Calculations on Hf at the Σ5 (310)[001] symmetric tilt grain boundary in bcc Mo (one solute atom per 0.78 nm²) with r2SCAN meta-GGA (remark: only its sign was checked against measurements) yield a solute-induced change in the work of separation per solute atom in the Rice-Wang model, lowest-energy site on either fracture surface (negative = embrittling) of -0.56 eV and a change in ideal work of separation per area, solute in its most stable free-surface site on either side of -0.11 J m-2.
With DFT (PBEsol), we obtain for LiTaO3 (R3c) (LiNbO3-type structure, in uniaxial strain normal to (0001), lateral lattice held) (remark: past the first instability in r2SCAN) a true stress in tension at 12% strain of 24.6 GPa, a true stress in tension at 15% strain of 27.5 GPa, a true stress in tension at 18% strain of 30.0 GPa, a true stress in tension at 19.5% strain of 30.5 GPa, a true stress in tension at 21% strain of 30.6 GPa and a true stress in tension at 24% strain of 30.6 GPa.
Calculations on HF-adsorbed fluorinated m-ZrO₂(-111) (rearranged, with surface F, 1.5 HF/nm²) (1.33 nm^2 surface supercell) with r2SCAN+rVV10 (remark: from a provisional projection) yield a mean ICOHP for H-O pairs where the added H binds to 1 O of -9.50 eV and an average H–O ICOBI of added H atoms coordinated to 1 O of 0.72.
Calculations on the transition state in the aqueous cleavage of the Ga-O bond of Ga(OH)2(H2O)-OGa(OH)2(H2O) (a cluster model of Ga2O3) by acid hydrolysis with H3O⁺ (3 further explicit waters, etchant at 1 mol/L, hydrolysis; at this point: Ga-O breaks) with ωB97M-V/SMD//B3LYP-D4 yield a bond order (Wiberg) of the Ga–O linkage to the departing fragment of 0.10, an IAO partial charge of the central Ga of 1.38 e and an IAO charge on the leaving O of -0.88 e.
With B3LYP-D4/C-PCM, we obtain for the first TS of the aqueous Si(NH₂)₃-NHBH₂ + HF reaction (Si-N bond breaking, cluster model of SiBN) (3 further explicit waters, etchant at 1 mol/L, associative path; at this point: Si-F forms) a Si–N distance to the leaving group of 1.757 angstrom, a magnitude of the unstable-mode frequency of 112 cm-1, a length of the forming Si–F bond of 2.471 angstrom and an angle between the forming bond and the leaving-group bond of 174 deg.
Calculations on Feᵢ in wurtzite GaN (charge +2, spin 2, about Cs symmetry, nucleus: N with 1 Fe at 1.93 Å and 4 Ga at 1.99 to 2.20 Å, 1.93 Å from the atom with the most spin) with HSE06 hybrid DFT yield a smallest-magnitude principal value of the ¹⁴N hyperfine tensor of 4.21 MHz, a ¹⁴N HFC principal value A_ii (second largest in magnitude) of 4.53 MHz, a ¹⁴N hyperfine A-tensor eigenvalue with the largest absolute value of 4.89 MHz and a core-polarization correction to the ¹⁴N Fermi-contact hyperfine coupling of -2.17 MHz.
With r2SCAN+rVV10, we obtain for Bi_W in 2H-WSe₂ (P6₃/mmc) (remark: the spin is unsure) a number of unpaired electrons (q = -2) of 1 and an on-site magnetic moment of Bi in the -2 charge state, integrated over the PAW sphere of 0.01 μ_B.
Calculations on the WF₆ + SiH₂Cl₂ → WClF₅ + SiH₂ClF ligand-exchange transition state in the gas phase (singlet pathway) with ωB97X-D3(BJ) yield a length of the forming Si–F bond of 1.80 angstrom and a Mayer bond order (MBO) of the Si–F bond being formed of 0.60.
Calculations on a wurtzite AlN (11-20) slab model (space group P63mc, 5 cation layers, no substrate) (bare surfaces) with r2SCAN+rVV10 (remark: not checked against measurements) yield a polar displacement ratio u_mid/u_bulk (mid-film component along u_bulk) of 103 %, a magnitude of the in-plane cation–anion polar displacement at the film center of 0.604 angstrom and an absolute out-of-plane polar displacement of the cations with respect to the anions at mid-film of 0.000 angstrom.
Calculations on monoclinic (P21/c) HfO2 with Si on 6.25% of the cation sites (clamped to the polar phase's (111) plane at -3% biaxial strain, in its own lowest orientation, one quasi-random Hf30Si2O64 cell) with r2SCAN meta-GGA (remark: not checked against measurements; the monoclinic phase is strongly distorted) yield a one third of the trace of the static dielectric tensor at fixed strain of 19.8, a static permittivity normal to the film at fixed strain, with its long axis at about 55° to the film's normal, its twofold axis at about 55° to the film's normal and the normal within its acute angle of 18.7, a ⟨ε_∞⟩ of 4.48, a minimum principal value of the static relative permittivity tensor at fixed strain of 14.7, an intermediate principal low-frequency dielectric constant at constant strain, ionic plus electronic of 19.6 and a largest principal low-frequency dielectric constant, clamped (fixed strain) of 25.2.
With B2GP-PLYP-D3(BJ)//ωB97X-D3(BJ), we obtain for the gas-phase dissociative electron attachment e⁻ + AlMe3(OH2) → AlMe2(OH2) + CH3⁻ (remark: not checked against measurements) a thermochemical threshold at 0 K of 3.65 eV.
With rev-vdW-DF2, we obtain for CHCHCCHCH adsorbed on Al-terminated θ-CuAl2(001) a net charge of the adsorbed species by Bader analysis of -2.95 e, a work function shift on adsorption at 1 adsorbate per 1.46 nm² of -0.16 eV and a highest unscaled harmonic adsorbate frequency ω_max of 2956 cm-1.